Calculated properties

| Crystal | Symmetry | Method | Remark | Result |
|---|---|---|---|---|
| In$_{0.1875}$Al$_{0.0625}$Ga$_{0.75}$N/AlN heterojunction on Al$_{0.3125}$Ga$_{0.6875}$N(0001) | - | HSE06 + SOC | - | conduction band offset E$_c$(AlN) − E$_c$(In$_{0.1875}$Al$_{0.0625}$Ga$_{0.75}$N) 1.83 eV; calculated E$_g$(In$_{0.1875}$Al$_{0.0625}$Ga$_{0.75}$N) 2.65 eV; calculated E$_g$(AlN) 5.25 eV |
| WC(10$\bar{1}$0)/InN(10$\bar{1}$0) stack | - | r²SCAN+rVV10 | - | closest atomic contact across the interface 1.35 angstrom; interface dipole Δ 0.870 eV |
| NiAl(110)/tetragonal GeO$_2$(100), coincidence cell 2 | - | r²SCAN+rVV10 with HSE06 band edges | this method failed a lab check: a barrier's change between two metals on one substrate | electron barrier height 0.0861 eV; hole barrier height 3.66 eV |
| Zn0.4375Cd0.5625Te/MgTe on Zn0.1875Cd0.8125Te(001) | - | HSE06 + SOC | - | conduction band offset E$_c$(MgTe) − E$_c$(Zn$_{0.4375}$Cd$_{0.5625}$Te) 0.838 eV; valence band offset E$_v$(Zn$_{0.4375}$Cd$_{0.5625}$Te) − E$_v$(MgTe) 0.765 eV; calculated E$_g$(Zn$_{0.4375}$Cd$_{0.5625}$Te) 1.40 eV; calculated E$_g$(MgTe) 3.01 eV |
| Fm-3m NaF(100) on I4/mmm Sr4As2O(001), fit 2 | - | r²SCAN+rVV10 | - | interface separation energy 0.438 J m-2; closest atomic contact across the interface 2.79 angstrom; interface dipole Δ -1.08 eV |
| SrF$_2$(110)/rhombohedral BaTiO$_3$(11$\bar{2}$0) stack | - | r²SCAN+rVV10 | - | interface separation energy 0.885 J m-2; closest atomic contact across the interface 2.40 angstrom; interface dipole Δ -1.40 eV |
| P63/mmc WSe2(0001) on P63/mmc Al5C3N(0001) | - | r²SCAN+rVV10 | - | interface separation energy 0.536 J m-2; closest atomic contact across the interface 2.86 angstrom; interface dipole Δ -0.129 eV |
| ZrS$_2$(0001)/B$_6$As(0001) stack | - | r²SCAN+rVV10 | - | interface separation energy 1.55 J m-2; closest atomic contact across the interface 1.90 angstrom; interface dipole Δ 1.44 eV |
| KF(100)/CsO(010) stack, coincidence cell 4 | - | r²SCAN+rVV10 | - | interface separation energy 0.312 J m-2; closest atomic contact across the interface 2.51 angstrom; interface dipole Δ -0.137 eV |
| Ti$_5$Te$_4$(100)/Ba$_3$As$_2$O$_8$(0001) stack | - | r²SCAN+rVV10 | this method failed a lab check: work of separation | interface separation energy 0.201 J m-2 |
| IrO$_2$(101)/monoclinic Al$_2$O$_3$(100) stack | - | r²SCAN+rVV10 | this method failed a lab check: work of separation | interface separation energy 1.34 J m-2 |
| bilayer with PtTe$_2$ on top of PtS$_2$ | - | HSE06 with r²SCAN's spin-orbit shift | - | calculated E$_g$(PtS$_2$) 2.62 eV; calculated E$_g$(PtTe$_2$) 0.646 eV |
| Ti$_2$N(210)/AlN(0001)A stack, coincidence cell 2 | - | r²SCAN+rVV10 | - | closest atomic contact across the interface 1.90 angstrom; interface dipole Δ -0.898 eV |
| Mo(110) on MoN(10−11) (δ-MoN structure) | - | r²SCAN+rVV10 | - | work of interfacial separation per unit area 4.90 J m-2; work of adhesion (lesser of the work of separation and twice the metal surface energy) 4.90 J m-2; contact angle 63.1 °; interfacial spacing d 1.71 angstrom |
| Al(111)/BaTiF$_6$(11$\bar{2}$0) | - | r²SCAN+rVV10 with HSE06 band edges | this method failed a lab check: a barrier's change between two metals on one substrate | electron barrier height 0.535 eV; hole barrier height 6.10 eV |
| InAs(110)/PbSe(110) stack | - | r²SCAN+rVV10 | - | interface separation energy 0.915 J m-2; closest atomic contact across the interface 2.71 angstrom; interface dipole Δ 0.370 eV |
| ZnGa$_2$O$_4$(110) with a BaBiO$_3$(10$\bar{1}$) overlayer | - | r²SCAN+rVV10 with HSE06 band edges | - | valence band offset E$_v$(BaBiO$_3$) − E$_v$(ZnGa$_2$O$_4$) 2.07 eV; conduction band offset E$_c$(BaBiO$_3$) − E$_c$(ZnGa$_2$O$_4$) -1.76 eV |
| P42/mnm TiO2(110) on I4/mmm Ba2ZrO4(110), fit 2 | - | r²SCAN+rVV10 with HSE06 band edges | - | valence band offset E$_v$(TiO$_2$) − E$_v$(Ba$_2$ZrO$_4$) -0.144 eV; conduction band offset E$_c$(TiO$_2$) − E$_c$(Ba$_2$ZrO$_4$) -1.38 eV |
| Ta$_3$W | Immm | r2SCAN | - | theoretical density 17.30 g/cm^3; E$_{hull}$ (compound itself excluded from the hull) -2 meV atom⁻¹; cohesive energy E$_c$ 8.02 eV per atom; DOS at the Fermi level 0.86 per eV per atom |
| P63/mmc Ti2AlN(0001) on F-43m SiGe(110) | - | r²SCAN+rVV10 | this method failed a lab check: work of separation | interface separation energy 3.84 J m-2 |
| Ir$_4$Si$_5$(001)/SrO(100) | - | r²SCAN+rVV10 with HSE06 band edges | this method failed a lab check: a barrier's change between two metals on one substrate | electron barrier height 0.435 eV; hole barrier height 4.34 eV |
| TiO$_2$(100) [P4$_2$/mnm] with a CaO(100) overlayer | - | r²SCAN+rVV10 with HSE06 band edges | - | valence band offset E$_v$(CaO) − E$_v$(TiO$_2$) 2.22 eV; conduction band offset E$_c$(CaO) − E$_c$(TiO$_2$) 4.15 eV |
| Au(111)/1L-MoS$_2$ junction | - | r²SCAN+rVV10 | - | unrelaxed work of separation W$_{sep}$ 0.640 J m-2; height of the monolayer above the substrate surface 2.79 angstrom; work function Φ of the contact 5.25 eV; change in vacuum level upon adsorption of the 2D material -0.444 eV |
| P6/mmm ScB2(0001) on P63mc CdS(0001)A | - | r²SCAN+rVV10 | this method failed a lab check: work of separation | interface separation energy 2.53 J m-2 |